1. hexagonal ordered W0.75Mo0.25S2 in P-6m2, no. 187: r2SCAN+rVV10 shifted to the HSE06 gap refractive index extrapolated to infinite wavelength 3.35, ε_inf 11.2, n at 589 nm 4.03, static electronic birefringence 0.733, Δn at 589 nm 1.419, lowest photon energy with direct absorption coefficient α_dir ≥ 1 μm⁻¹ 2.14 eV
2. monoclinic Br5 I1 K6 in C2/m, no. 12: r2SCAN+rVV10 shifted to the HSE06 gap refractive index extrapolated to infinite wavelength 1.63, ε_inf 2.67, n at 589 nm 1.66, static electronic birefringence 0.000, Δn at 589 nm 0.000, Abbe value 35
3. Ca2FeO3Cl in P4/nmm: r2SCAN+U shifted to the HSE06 gap refractive index extrapolated to infinite wavelength 1.95, ε_inf 3.82, n at 589 nm 2.01, static electronic birefringence 0.041, Δn at 589 nm 0.057, Abbe value 24
4. orthorhombic Ba1 Bi2 Ca1 Zn1 in Cmc2_1, no. 36: r2SCAN+rVV10 shifted to the HSE06 gap refractive index extrapolated to infinite wavelength 3.77, ε_inf 14.2, n at 589 nm 4.83, static electronic birefringence 0.036, Δn at 589 nm 0.647, lowest photon energy with direct absorption coefficient α_dir ≥ 1 μm⁻¹ 0.50 eV
5. rhombohedral Br2 Cl6 K2 Mn3 in R-3m, no. 166: r2SCAN+U+rVV10 shifted to the HSE06 gap refractive index extrapolated to infinite wavelength 1.73, ε_inf 2.99, n at 589 nm 1.76, static electronic birefringence 0.010, Δn at 589 nm 0.011, Abbe value 38
6. CsRbMnBr4 in P21/m: r2SCAN+U+rVV10 shifted to the HSE06 gap refractive index extrapolated to infinite wavelength 1.72, ε_inf 2.96, n at 589 nm 1.75, static electronic birefringence 0.013, Δn at 589 nm 0.014, Abbe value 33
7. orthorhombic Bi2 Ir2 Nb1 Sc1 in Pmn2_1, no. 31: r2SCAN shifted to the HSE06 gap refractive index extrapolated to infinite wavelength 4.24, ε_inf 18.0, n at 589 nm 5.51, static electronic birefringence 0.039, Δn at 589 nm 0.217, lowest photon energy with direct absorption coefficient α_dir ≥ 1 μm⁻¹ 1.04 eV
8. RaSr2Mn2Si4O14 in C2: r2SCAN+U shifted to the HSE06 gap refractive index extrapolated to infinite wavelength 1.76, ε_inf 3.10, n at 589 nm 1.79, static electronic birefringence 0.066, Δn at 589 nm 0.078, Abbe value 38
9. MgNbVO6 in P42nm: r2SCAN shifted to the HSE06 gap refractive index extrapolated to infinite wavelength 2.56, ε_inf 6.54, n at 589 nm 2.82, static electronic birefringence 0.053, Δn at 589 nm 0.023, lowest photon energy with direct absorption coefficient α_dir ≥ 1 μm⁻¹ 2.67 eV
10. monoclinic K4 O4 Th1 in C2/m, no. 12: r2SCAN shifted to the HSE06 gap refractive index extrapolated to infinite wavelength 1.73, ε_inf 2.98, n at 589 nm 1.78, static electronic birefringence 0.047, Δn at 589 nm 0.063, lowest photon energy with direct absorption coefficient α_dir ≥ 1 μm⁻¹ 2.79 eV
11. cubic ordered Mg0.75Zn0.25Te in P-43m, no. 215: r2SCAN+rVV10 shifted to the HSE06 gap refractive index extrapolated to infinite wavelength 2.37, ε_inf 5.60, n at 589 nm 2.53, Abbe value 11, lowest photon energy with direct absorption coefficient α_dir ≥ 1 μm⁻¹ 2.86 eV, calculated absorption edge offset above E_g 0.03 eV
12. monoclinic C13H13ClO5 in C2, no. 5: r2SCAN+rVV10 shifted to the HSE06 gap refractive index extrapolated to infinite wavelength 1.78, ε_inf 3.16, n at 589 nm 1.84, static electronic birefringence 0.391, Δn at 589 nm 0.473, Abbe value 15
13. hexagonal In1 S1 Se1 Y1 in P-6m2, no. 187: r2SCAN+rVV10 shifted to the HSE06 gap refractive index extrapolated to infinite wavelength 2.83, ε_inf 8.02, n at 589 nm 3.19, static electronic birefringence 0.135, Δn at 589 nm 0.169, lowest photon energy with direct absorption coefficient α_dir ≥ 1 μm⁻¹ 2.49 eV
14. monoclinic Bi1 F5 Sn1 in C2/c, no. 15: r2SCAN shifted to the HSE06 gap + SOC refractive index extrapolated to infinite wavelength 1.76, ε_inf 3.10, n at 589 nm 1.83, static electronic birefringence 0.068, Δn at 589 nm 0.079, Abbe value 14
15. Li2CuNiO4 in C2/c: r2SCAN+U shifted to the HSE06 gap refractive index extrapolated to infinite wavelength 2.50, ε_inf 6.24, n at 589 nm 2.85, static electronic birefringence 0.381, Δn at 589 nm 0.461, lowest photon energy with direct absorption coefficient α_dir ≥ 1 μm⁻¹ 2.41 eV
16. CsCr(CO3)2 in R-3: r2SCAN+U shifted to the HSE06 gap refractive index extrapolated to infinite wavelength 1.71, ε_inf 2.94, n at 589 nm 1.74, static electronic birefringence 0.194, Δn at 589 nm 0.211, Abbe value 36
17. monoclinic Al2 O3 in C2/m, no. 12: r2SCAN shifted to the HSE06 gap refractive index extrapolated to infinite wavelength 1.69, ε_inf 2.84, n at 589 nm 1.70, static electronic birefringence 0.008, Δn at 589 nm 0.008, Abbe value 82 [measured: Al2 O3 (phase not stated): refractive index 1.75 (visible), electronic permittivity 3.1 (square of refractive index); Al2 O3 (sapphire, R-3c): size of the birefringence 0.008 (single crystal, at 1053 nm)]
18. O1-CoO2 in P-3m1: r2SCAN+U+rVV10 shifted to the HSE06 gap refractive index extrapolated to infinite wavelength 2.85, ε_inf 8.12, n at 589 nm 3.20, static electronic birefringence 0.691, Δn at 589 nm 0.871, lowest photon energy with direct absorption coefficient α_dir ≥ 1 μm⁻¹ 2.71 eV
19. BaZn2V2O8 in R-3: r2SCAN shifted to the HSE06 gap refractive index extrapolated to infinite wavelength 2.04, ε_inf 4.16, n at 589 nm 2.09, static electronic birefringence 0.024, Δn at 589 nm 0.023, Abbe value 28
20. monoclinic K3 Li1 Np2 S6 in C2/m, no. 12: r2SCAN+rVV10 shifted to the HSE06 gap refractive index extrapolated to infinite wavelength 2.17, ε_inf 4.69, n at 589 nm 2.30, static electronic birefringence 0.164, Δn at 589 nm 0.263, lowest photon energy with direct absorption coefficient α_dir ≥ 1 μm⁻¹ 2.55 eV
21. rhombohedral As2 S1 Se2 in R3m, no. 160: r2SCAN+rVV10 shifted to the HSE06 gap refractive index extrapolated to infinite wavelength 5.08, ε_inf 25.8, n at 589 nm 6.63, static electronic birefringence 0.595, Δn at 589 nm 1.008, lowest photon energy with direct absorption coefficient α_dir ≥ 1 μm⁻¹ 1.13 eV [measured: As2 S1 Se2 (amorphous): refractive index 2.7 (at 1550 nm)]
22. orthorhombic Eu1 O4 Ru1 in Pbcn, no. 60: r2SCAN shifted to the HSE06 gap refractive index extrapolated to infinite wavelength 2.54, ε_inf 6.45, n at 589 nm 2.95, static electronic birefringence 0.096, Δn at 589 nm 0.427, lowest photon energy with direct absorption coefficient α_dir ≥ 1 μm⁻¹ 2.52 eV
23. orthorhombic Ge3 Os2 in Pbcn, no. 60: r2SCAN shifted to the HSE06 gap refractive index extrapolated to infinite wavelength 4.35, ε_inf 18.9, n at 589 nm 6.04, static electronic birefringence 0.166, Δn at 589 nm 0.628, lowest photon energy with direct absorption coefficient α_dir ≥ 1 μm⁻¹ 1.47 eV
24. monoclinic Al1 Bi1 O3 in C2/c, no. 15: r2SCAN shifted to the HSE06 gap + SOC refractive index extrapolated to infinite wavelength 2.40, ε_inf 5.76, n at 589 nm 2.52, static electronic birefringence 0.051, Δn at 589 nm 0.069, Abbe value 15
25. rhombohedral Mg3 Ni3 O8 Pd1 in R-3m, no. 166: r2SCAN+U shifted to the HSE06 gap refractive index extrapolated to infinite wavelength 2.09, ε_inf 4.36, n at 589 nm 2.16, static electronic birefringence 0.014, Δn at 589 nm 0.011, Abbe value 20
26. monoclinic Ag1 Cl4 Mn1 Tl1 in P2_1/m, no. 11: r2SCAN+U+rVV10 shifted to the HSE06 gap refractive index extrapolated to infinite wavelength 1.92, ε_inf 3.69, n at 589 nm 1.97, static electronic birefringence 0.077, Δn at 589 nm 0.085, Abbe value 28
27. trigonal Br6 Cs2 Ir1 Li1 in P-3m1, no. 164: r2SCAN+rVV10 shifted to the HSE06 gap refractive index extrapolated to infinite wavelength 1.93, ε_inf 3.73, n at 589 nm 1.99, static electronic birefringence 0.005, Δn at 589 nm 0.008, Abbe value 22
28. monoclinic Bi4 O7 Pd1 in C2/m, no. 12: r2SCAN shifted to the HSE06 gap refractive index extrapolated to infinite wavelength 2.61, ε_inf 6.82, n at 589 nm 2.80, static electronic birefringence 0.247, Δn at 589 nm 0.384, lowest photon energy with direct absorption coefficient α_dir ≥ 1 μm⁻¹ 2.56 eV
29. C12H8N4O9 in P-1: r2SCAN+rVV10 shifted to the HSE06 gap refractive index extrapolated to infinite wavelength 1.88, ε_inf 3.52, n at 589 nm 1.98, static electronic birefringence 0.417, Δn at 589 nm 0.526, Abbe value 9.4
30. monoclinic Mn2 Na2 S6 Sn1 in C2/m, no. 12: r2SCAN shifted to the HSE06 gap refractive index extrapolated to infinite wavelength 2.57, ε_inf 6.61, n at 589 nm 2.70, static electronic birefringence 0.569, Δn at 589 nm 0.998, lowest photon energy with direct absorption coefficient α_dir ≥ 1 μm⁻¹ 1.87 eV
31. tetragonal Br4 Cs2 I2 Sn1 in I4/mmm, no. 139: r2SCAN+rVV10 shifted to the HSE06 gap refractive index extrapolated to infinite wavelength 1.99, ε_inf 3.95, n at 589 nm 2.21, static electronic birefringence 0.091, Δn at 589 nm 0.268, lowest photon energy with direct absorption coefficient α_dir ≥ 1 μm⁻¹ 2.04 eV
32. Cs2AgPuI6 in C2/m: r2SCAN+rVV10 shifted to the HSE06 gap refractive index extrapolated to infinite wavelength 1.95, ε_inf 3.80, n at 589 nm 2.01, static electronic birefringence 0.005, Δn at 589 nm 0.008, lowest photon energy with direct absorption coefficient α_dir ≥ 1 μm⁻¹ 2.83 eV